First-principles data

Crystal & Space group & Case & Theory & Result \\
\hline
V$_2$TaS$_6$ & #148 & - & hybrid DFT (HSE06) & calculated band gap 0.00 eV \\
NiMoTi$_2$ & #225 & - & v2-sregTM & calculated band gap 0.00 eV \\
Cs$_2$H$_2$FCl$_3$ & #42 & +2.4% [100] uniaxial strain & DFT-LDA & volume 25.2 Å³/atom \\
YAlTe2 & Pm & - & DFT (PBEsol) & shear modulus (Hill average) 40.22 GPa; Young's modulus (Hill average) 98.80 GPa; Poisson's ratio (Hill average) 0.228; longitudinal speed of sound in a polycrystal 4.348 km/s; transverse speed of sound in a polycrystal 2.580 km/s; elastic Debye temperature 289.0 K \\
K5AuO2Te & P4/mmm & - & PBEsol+D3 & volume 28.5 Å³/atom \\
AlRu$_5$ & #189 & - & LDA+SOC & density of states within about 0.2 eV of the Fermi level 1.266 states/eV per atom \\
AgPtCa$_6$ & #38 & - & r²SCAN+SOC & density of states within about 0.2 eV of the Fermi level 0.715 states/eV per atom \\
SnIn$_7$Pt$_4$ & #215 & - & DFT (r2SCAN) & density 10.70 g/cm³; mean distance to the nearest neighbour 2.770 Å; lattice constant a 6.417 Å; mean distance from Sn to its 4 nearest neighbours 2.751 Å; mean distance from In to its 4 nearest neighbours 2.783 Å \\